DFT results

compound  case  method  remark  result
the gas-phase reaction Mo(cyclo[CH2CHCHCHCHCHCH])(CO)2 + SiH3NHSiH3 → MoH(cyclo[CH2CHCHCHCHCHCH])(N(SiH3)2)(CO)2  second reactant: a molecular model of an imide bridge; surface modeled: silicon nitride  ωB97M-V//ωB97X-D3(BJ)  not checked against measurements  reaction enthalpy ΔH_r (298 K) -58.1 kJ/mol; Gibbs free energy change for the reaction at 100 °C and 1 bar 17.4 kJ/mol; Gibbs free energy change for the reaction at 200 °C and 1 bar 37.3 kJ/mol; Gibbs free energy change for the reaction at 300 °C and 1 bar 56.9 kJ/mol; Gibbs free energy change for the reaction at 400 °C and 1 bar 76.3 kJ/mol
gas-phase reaction Cd(OiPr)2 → Cd(OH)(OiPr) + propene  -  PBE0-D3(BJ)  not checked against measurements  ΔrH(298 K) 70.0 kJ/mol; reaction entropy ΔS_r (298 K, 1 bar) 192 J/(mol K)